DFT results

RbNa5As2 [Immm] / PET-OMat-S (machine-learned potential) / average volume per atom: 32.8 A^3/atom